First-principles data

Calculations on rhombohedral Bi2SeCl in R-3m, No. 166 with a constant relaxation time in r²SCAN with spin-orbit coupling yield an intrinsic (undoped) thermoelectric power at 300 K of 33 uV/K, a Seebeck coefficient at 300 K and an electron concentration of 10²⁰ cm⁻³ in the constant relaxation time approximation of -70 uV/K and a CRTA Seebeck coefficient α at a p-type carrier density of 10²⁰ cm⁻³ and 300 K of 101 uV/K.